Calculated properties

Calculations on Re3Cl8F (C2/m) (middle pair) with hybrid DFT (HSE06) (remark: doubtful: it includes the strain energy of another functional's geometry) yield a pair association energy (negative favors association) of 0.377 eV.
Calculations on Zn2Si33C35 (P1) (middle pair) with PET-OMat-S (machine-learned potential) yield a pair association energy (negative favors association) of 0.197 eV.
With DFT (PBEsol), we obtain for Ga8Al4As2BiSb9 (Cm) (far pair) a pair association energy (negative favors association) of -0.085 eV.
Calculations on As2CdCu5S6Se2 (P1, triclinic) (middle one of the dopant pairs) with HISS (remark: doubtful: it includes the strain energy of another functional's geometry) yield a pair association energy (negative favors association) of -0.288 eV.
Calculations on Cd4P7Te (P1, triclinic) (middle one of the dopant pairs) with DFT (r2SCAN) yield a pair association energy (negative favors association) of -0.921 eV.
With MACE-MPA-0 (machine-learned potential), we obtain for PtRh3Ru8 (C2, monoclinic) (two solute atoms far from each other) a pair association energy (negative favors association) of 0.117 eV.
Calculations on Mg5NiPRh5 (P1, triclinic) (two solute atoms far from each other) with r²SCAN+rVV10 (remark: doubtful: the reference from which the result counts may be unsound) yield a pair association energy (negative favors association) of 0.101 eV.
With SevenNet-l3i5 (machine-learned potential), we obtain for Ga2Ge3Si31 (Fmm2, orthorhombic) (middle one of the dopant pairs) a pair association energy (negative favors association) of 0.072 eV.
Calculations on Ga9TeSe5S3 (P31m) (middle pair) with MACE-MPA-0 (machine-learned potential) (remark: doubtful: it includes the strain energy of another functional's geometry) yield a pair association energy (negative favors association) of -0.111 eV.
Calculations on Mg7CoGe6O21 (R-3) (middle pair) with SevenNet-0 (machine-learned potential) yield a pair association energy (negative favors association) of 0.678 eV.
With PET-OMat-S (machine-learned potential), we obtain for Ag2As2Rb4S7Se (P1, triclinic) (two solute atoms far from each other) a pair association energy (negative favors association) of -0.013 eV.
With r²SCAN+rVV10+SOC, we obtain for AsCd3Se3Te5Zn6 (Cm, monoclinic) (middle one of the dopant pairs) (remark: doubtful: it includes the strain energy of another functional's geometry) a pair association energy (negative favors association) of 0.030 eV.
Calculations on FeIn7P8 (P-4m2, tetragonal) (two solute atoms far from each other) with hybrid DFT (HSE06) (remark: doubtful: the cells may be in different spin or electronic states, so their differences needn't come from the stated change) yield a pair association energy (negative favors association) of 0.030 eV.
Calculations on C3Ge11InSn3 (P1, triclinic) (near configuration) with HSE03 (remark: doubtful: it includes the strain energy of another functional's geometry) yield a pair association energy (negative favors association) of -0.530 eV.
Calculations on Nb7ReRh8 (Fmmm, orthorhombic) (near configuration) with hybrid DFT (HSE06) (remark: doubtful: it includes the strain energy of another functional's geometry) yield a pair association energy (negative favors association) of 0.821 eV.
With HSE12s, we obtain for Au2Ca6Cu10Ga9Mg3 (C2, monoclinic) (middle one of the dopant pairs) (remark: doubtful: it includes the strain energy of another functional's geometry) a pair association energy (negative favors association) of -0.009 eV.